| crystal | symmetry | theory | remark | result |
|---|---|---|---|---|
| AgCuSn | F-43m | PBEsol | - | c44 24.79 GPa; Poisson's ratio νH in the Hill approximation 0.384; isotropic aggregate VP 3.811 km/s; S-wave velocity of the polycrystalline material 1.656 km/s; Debye temperature from elastic constants 209.8 K |
| cubic CrPt7 | #225 | r2SCAN | - | c44 83.56 GPa; largest local magnetic moment (spin contribution) 3.443 μ_B; Poisson's ratio νH in the Hill approximation 0.373 |
| tetragonal Au4Nb | #87 | PET-OMat-S (machine-learned potential) | - | c44 47.38 GPa; Poisson's ratio νH in the Hill approximation 0.399; isotropic aggregate VP 3.410 km/s; S-wave velocity of the polycrystalline material 1.399 km/s; Debye temperature from elastic constants 180.5 K |
| Hf3Mn2Fe | P4/mmm | SevenNet-l3i5 (machine-learned potential) | - | c44 3.47 GPa; Poisson's ratio νH in the Hill approximation 0.455; isotropic aggregate VP 3.752 km/s; S-wave velocity of the polycrystalline material 1.081 km/s; Debye temperature from elastic constants 145.9 K |
| trigonal In2MgRh3 | #164 | PET-OMat-S (machine-learned potential) | - | c44 64.42 GPa; Poisson's ratio νH in the Hill approximation 0.283; isotropic aggregate VP 4.953 km/s; S-wave velocity of the polycrystalline material 2.726 km/s; Debye temperature from elastic constants 356.4 K |
| tetragonal TaZn8 | #139 | PET-OMat-S (machine-learned potential) | - | c44 39.29 GPa; Poisson's ratio νH in the Hill approximation 0.387; isotropic aggregate VP 3.693 km/s; S-wave velocity of the polycrystalline material 1.588 km/s; Debye temperature from elastic constants 216.1 K |
| orthorhombic CoCu2Ti | #69 | EAM (force field) | doubtful: it relaxed to a cell whose proportions differ from the given one's by over 8% | c44 58.64 GPa; Poisson's ratio νH in the Hill approximation 0.391; isotropic aggregate VP 4.352 km/s; S-wave velocity of the polycrystalline material 1.845 km/s; Debye temperature from elastic constants 264.6 K |
| Ga7AlTe3Se5 | P3m1 | MACE-MPA-0+D3(BJ) (machine-learned potential) | - | c44 13.32 GPa; Poisson's ratio νH in the Hill approximation 0.265 |
| zircon-type ytterbium arsenate | - | HSE06 | - | c44 76.51 GPa; Poisson's ratio νH in the Hill approximation 0.308; isotropic aggregate VP 6.046 km/s; S-wave velocity of the polycrystalline material 3.183 km/s; Debye temperature from elastic constants 456.4 K |
| tetragonal Ag2Al2La | #129 | PET-MAD-S 1.6 (machine-learned potential) | - | c44 41.29 GPa; Poisson's ratio νH in the Hill approximation 0.323; isotropic aggregate VP 4.269 km/s; S-wave velocity of the polycrystalline material 2.183 km/s; Debye temperature from elastic constants 263.5 K |
| tetragonal Ir4Nb3Zn | #123 | PET-OMat-S (machine-learned potential) | - | c44 104.3 GPa; Poisson's ratio νH in the Hill approximation 0.334; isotropic aggregate VP 4.794 km/s; S-wave velocity of the polycrystalline material 2.393 km/s; Debye temperature from elastic constants 319.2 K |
| trigonal AgPdS4V2 | #164 | PET-OMat-S (machine-learned potential) | - | c44 19.50 GPa; Poisson's ratio νH in the Hill approximation 0.324; isotropic aggregate VP 5.127 km/s; S-wave velocity of the polycrystalline material 2.619 km/s; Debye temperature from elastic constants 341.5 K |
| TiNiAl2 | P3m1 | PET-OMat-S (machine-learned potential) | - | c44 58.62 GPa; Poisson's ratio νH in the Hill approximation 0.304; isotropic aggregate VP 6.275 km/s; S-wave velocity of the polycrystalline material 3.328 km/s; Debye temperature from elastic constants 452.4 K |
| trigonal C2S2Sc3Y | #156 | PET-OMAD-S (machine-learned potential) | - | c44 92.63 GPa; Poisson's ratio νH in the Hill approximation 0.206 |
| tetragonal O5Sc2Sr3Te | #123 | MACE-MPA-0 (machine-learned potential) | - | c44 36.94 GPa; Poisson's ratio νH in the Hill approximation 0.271 |
| Pd5AuCu2 | I4/mmm | PET-OMAD-S (machine-learned potential) | - | c44 74.78 GPa; Poisson's ratio νH in the Hill approximation 0.373 |
| rhombohedral AlO3Sb | #160 | HSE06 | - | c44 33.86 GPa; Poisson's ratio νH in the Hill approximation 0.303; isotropic aggregate VP 5.596 km/s; S-wave velocity of the polycrystalline material 2.974 km/s; Debye temperature from elastic constants 440.2 K |
| tetragonal NiPtTiZn | #119 | SevenNet-0 (machine-learned potential) | doubtful: it relaxed to a cell whose proportions differ from the given one's by over 8% | c44 38.74 GPa; Poisson's ratio νH in the Hill approximation 0.428 |
| trigonal Au2CoCuSn4 | #156 | PET-OMat-S (machine-learned potential) | - | c44 34.47 GPa; Poisson's ratio νH in the Hill approximation 0.366; isotropic aggregate VP 3.412 km/s; S-wave velocity of the polycrystalline material 1.569 km/s; Debye temperature from elastic constants 191.6 K |
| hexagonal Ba3NSn | #194 | PET-OMAD-S (machine-learned potential) | - | c44 1.10 GPa; Poisson's ratio νH in the Hill approximation 0.362; isotropic aggregate VP 2.326 km/s; S-wave velocity of the polycrystalline material 1.083 km/s; Debye temperature from elastic constants 112.7 K |
| tetragonal Al4ScY3 | #123 | PET-OMat-S (machine-learned potential) | - | c44 70.55 GPa; Poisson's ratio νH in the Hill approximation 0.275 |
| tetragonal Ca5Ga2In | #140 | PET-MAD-S 1.6 (machine-learned potential) | - | c44 21.74 GPa; Poisson's ratio νH in the Hill approximation 0.272 |
| Ti2VC3 | I4/mmm | GFN1-xTB (tight binding) | - | c44 114.1 GPa; Poisson's ratio νH in the Hill approximation 0.292 |
| trigonal CaCu2MgP2 | #164 | PET-OMAD-S (machine-learned potential) | - | c44 39.34 GPa; Poisson's ratio νH in the Hill approximation 0.245; isotropic aggregate VP 5.941 km/s; S-wave velocity of the polycrystalline material 3.454 km/s; Debye temperature from elastic constants 449.7 K |